According to HSE06+D3, C8H10Se4 (P21) has an average Se-site bond length (first coordination sphere) of 1.912 angstrom.